Computed values

Within PBEsol, Si7Sn (P-4m2) (biaxially strained by +1% in the (001) plane, cell otherwise fixed) is found to have a ΔE vs. the undeformed cell of 2.503 meV per atom and an average of the two in-plane principal stresses (tension taken as positive) of 1.888 GPa.
rock-salt InSe was studied in r2SCAN, where its a equals 5.863 angstrom, its D_calc equals 6.387 g/cm³, its mean distance to the closest neighbouring atom equals 2.931 angstrom, its shortest Se–neighbor distance in the first coordination shell equals 2.931 angstrom and its longest Se–X distance (X = first-shell neighbor) equals 2.931 angstrom. In the lab, InSe (phase not stated) shows a density of 5.55 g/cm³.
AlGaNP (R3m) (+0.5% equibiaxial strain in (0001)) was studied in HSE06, where its ΔE vs. the undeformed cell equals 0.524 meV per atom and its average of the two in-plane principal stresses (tension taken as positive) equals 1.137 GPa.
Hf4Co (I4/m) (at 6 GPa) was studied in PBEsol+DMFT, where its maximum PM-phase persistent d-shell moment equals 0.320 Bohr magnetons, its maximum instantaneous local moment of a d shell equals 1.465 Bohr magnetons and its m*/m_band equals 1.125.
B4 MgSe (-1% equibiaxial strain in (0001)) was studied in RS-DDH, where its theoretical band gap equals 4.30 eV. Experimentally, unstrained MgSe (zinc blende, F-43m) has a band gap of 4.05 eV (300 K).
CaP3 (C2/m) (fixed BaP3 cell) was studied in sX-LDA, where its theoretical direct gap Eg,dir equals 1.245 eV.
Ba2GeO6Sn (P21) was studied in PBEsol, where its static dielectric constant ε0 equals 11.8.
Within PBEsol, Al4GaN5 (Immm) (uniaxial strain ε = -1.5% along [010]) is found to have a lowest q = 0 optical phonon frequency ν_opt (minus sign if imaginary) of 160.2 1/cm, an average lattice thermal conductivity at room temperature of 29.33 W/(m·K) and a direction-averaged lattice contribution to the thermal conductivity at room temperature with every element isotopically pure of 29.51 W/(m·K).
HfVI6 (C2/m) (+1.5% biaxial strain in the (0001) plane, other dimensions held) was studied in r2SCAN+D3(BJ), where its highest Γ-point phonon frequency of the simulation cell equals 210.3 1/cm, its maximum spin magnetic moment on a single atom equals 2.639 Bohr magnetons, its ΔE vs. the undeformed cell equals 1.212 meV per atom and its average of the two in-plane principal stresses (tension taken as positive) equals 0.316 GPa.
CdCsNaTe2 (I-4m2) was studied in PET-OMAD-S (machine-learned potential), where its Voigt–Reuss–Hill shear modulus equals 9.87 GPa, its Hill-averaged Young's modulus equals 24.91 GPa, its C11 equals 36.47 GPa, its C12 equals 9.70 GPa, its C13 equals 10.21 GPa and its C33 equals 25.74 GPa.
Within r2SCAN, Zr5Mo (C2/m) is found to have a lowest q = 0 optical phonon frequency ν_opt (minus sign if imaginary) of -32.60 1/cm.
Al3GaO8Zn2 (R-3m) was studied in PBEsol, where its cell volume per atom equals 9.7 A^3/atom.
MoVZr (Imma) was studied in HSE06 (remark: doubtful: it includes the strain energy of another functional's geometry), where its heat of formation equals -0.09 eV atom⁻¹.
Pt3S8Sn (P-3m1) was studied in r2SCAN+D3(BJ), where its D_calc equals 6.769 g/cm³, its mean distance to the closest neighbouring atom equals 2.431 angstrom, its a equals 3.574 angstrom, its length of lattice vector c equals 21.30 angstrom and its avg. NN distance at the Sn site (6 neighbors) equals 2.546 angstrom.
Ge4P4Ru (P1) was studied in vdW-DF3-opt2, where its cell volume per atom equals 18.2 A^3/atom.
C15 LaNi2 (Fd-3m) was studied in HSE06, where its electronic density of states near the Fermi level (within about 0.2 eV) equals 0.389 states/eV per atom.